Simulation summary

Q: What does rev-vdW-DF2 give for the reaction Mo(N(CH3)2)4* → Mo(N(CH3)2)3* + N(CH3)2* on Si-terminated tetragonal MoSi2(112) precovered with 6.1 Cl per nm² (supercell area of 1.65 nm²) (remark: the surface itself rearranges; the layer rearranges into a higher form than its reference, and a lower one may exist; the search may have missed a lower arrangement of the layer; may include a further rebuilding of the surface)?
A: The TS Mo···N distance (bond cleavage) is 3.29 Å, the magnitude of the TS imaginary frequency with the slab atoms held fixed is 112 cm-1, the q$_{Bader}$(ads) at the TS is -0.37 e and the zero-point energy contribution to the forward activation barrier is 0.17 eV.

Task: estimate the rev-vdW-DF2 result for Mo(NH$_3$)Br$_2$* dissociation to MoBr$_2$* + NH$_3$* on β-Mo$_2$N(001) (Mo/N termination).
Answer: TS Mo···N distance (bond cleavage) 2.52 Å, magnitude of the TS imaginary frequency with the slab atoms held fixed 140 cm-1, q$_{Bader}$(ads) at the TS -0.48 e and zero-point energy contribution to the forward activation barrier -0.06 eV

Task: estimate the rev-vdW-DF2 result for the reaction Mo((CH3)3CN)2(N(CH3)2)2* → Mo((CH3)3CN)2(N(CH3)2)* + N(CH3)2* on Mo(110) precovered with 24.0 B per nm² (supercell area of 1.75 nm²) (remark: the search may have missed a lower arrangement of the layer).
Answer: TS Mo···N distance (bond cleavage) 2.90 Å, magnitude of the TS imaginary frequency with the slab atoms held fixed 85 cm-1, q$_{Bader}$(ads) at the TS -0.29 e and zero-point energy contribution to the forward activation barrier -0.01 eV